When ScBiO2Se (I4mm, no. 107) is calculated with MACE-MPA-0+D3(BJ) (machine-learned potential), the lowest optical phonon at the zone centre (negative if imaginary) is 64.77 cm⁻¹. We ran PBE on Be3CaO4 (Amm2, no. 38) and found that its lowest optical phonon at the zone centre (negative if imaginary) is -81.68 cm⁻¹. We ran PET-OMAD-S (machine-learned potential) on Hf4AlN3 (P63/mmc, no. 194) and found that its lowest optical phonon at the zone centre (negative if imaginary) is 35.73 cm⁻¹. When ZrSSe (C2/m, no. 12) (+0.75% strain applied along the [010] axis) is calculated with PBE+D3(BJ), the lowest optical phonon at the zone centre (negative if imaginary) is 65.71 cm⁻¹. When ordered InP0.5As0.5 (P-4m2, no. 115) is calculated with SevenNet-l3i5+D3(BJ) (machine-learned potential), the lowest optical phonon at the zone centre (negative if imaginary) is 59.81 cm⁻¹. When Mg5ZnO6 (P2/m) (+0.75% shear strain between [001] and [100]) is calculated with PBE, the lowest optical phonon at the zone centre (negative if imaginary) is 139.3 cm⁻¹, the mean electronic relative permittivity is 3.454 and the long-wavelength refractive index (mean over directions) is 1.859. When ordered Ga0.5Al1.5S3 (R3, no. 146) is calculated with PET-OMat-S (machine-learned potential), the lowest optical phonon at the zone centre (negative if imaginary) is 107.1 cm⁻¹. We ran PET-OMAD-S (machine-learned potential) on Ca5Cl2Br8 (P4/n) and found that its lowest optical phonon at the zone centre (negative if imaginary) is 35.54 cm⁻¹. We ran PBE on fluorite cadmium difluoride (with the lattice vectors of CaF2) and found that its lowest optical phonon at the zone centre (negative if imaginary) is 183.9 cm⁻¹. When CsCu2Br3 (Cmcm, no. 63) is calculated with PBE, the lowest optical phonon at the zone centre (negative if imaginary) is -44.85 cm⁻¹. When L12 TiCo3 is calculated with PBEsol, the lowest optical phonon at the zone centre (negative if imaginary) is 190.1 cm⁻¹. We ran SevenNet-l3i5 (machine-learned potential) on TiAlSb2 (P-4m2, no. 115) and found that its lowest optical phonon at the zone centre (negative if imaginary) is 47.60 cm⁻¹.